{"compound": "MnP-type PtGe", "space_group": "Pnma", "system": "+1.6% biaxial strain in the (001) plane", "method": "r2SCAN", "d_max from Ge to its first coordination shell [Å]": 2.728, "lattice strain Δd/d_0 of the (001) planes [%]": -1.644}